formula; system; method; remark; result
Si0.5Ge0.5(100)-(2×1), with one H on each dimer atom; etch step (*Ge)2(*SiH)Ge• + COF2(g) → (*Ge)2(*SiH)GeF + COF(g) (the dangling bond taking F from COF2), 1.22 nm² cell; HSE06-D3(BJ)//r²SCAN+rVV10; "its k-points omit Γ, so the gap may be too wide; one random arrangement of the alloy"; "computed Eg of the thin slab before reaction, surface states included 1.23 eV; E_HOMO − E_vac of the slab before reaction -5.16 eV; vacuum-referenced lowest unoccupied eigenvalue of the slab prior to the step -3.93 eV; computed transition-state bandgap of the thin slab with surface states 1.05 eV; computed electronic band gap of the thin slab model at the end of the step, including surface states, with any evolved gas removed 2.04 eV; E_HOMO − E_vac of the slab (after the step, any gaseous product desorbed) -5.60 eV"
CoCl2(10-14); reaction Co* + Cl* + H2O(g) → Co(OH)* + HCl(g) at a top Co atom (originally bonded to 5 Cl), 1.49 nm² cell; r²SCAN+rVV10; not checked against measurements; reaction energy of the ligand's uptake 0.34 eV